First-principles data

Crystal & Case & Functional & Remark & ¹⁷O QCC (C_Q) [MHz] & Quadrupolar asymmetry parameter η$_Q$ \\
\hline
InGaZnO$_4$ with an amorphous structure & O atom (neighbours Ga at 1.83 Å (which has 4 O), Zn at 1.97 Å (5 O), Ga at 2.00 Å (4 O); 2.43 Å from the defect) at interstitial H (charge -1; as H on metal; nearest metals Ga at 1.6 Å, Ga at 2.6 Å, In at 2.7 Å, Zn at 2.9 Å and Ga at 3.0 Å) & r2SCAN & such values missed their lab check; a learned potential made the glass; usually not the lowest form at this charge & 5.01 & 0.60 \\